[GW (G₀W₀@r2SCAN)] ZnAgCl3 (P-31m, no. 162): calculated Eg = 4.47 eV
[HSE06] YCoH6 (R-3m): calculated Eg = 2.43 eV
[PBEsol] Zr2MoCu (P4/mmm, no. 123), on the lattice of Zr2MoAu: calculated Eg = 0.00 eV
[PBEsol+DMFT] TiAlN2 (I4_1/amd, no. 141): calculated Eg = 0.00 eV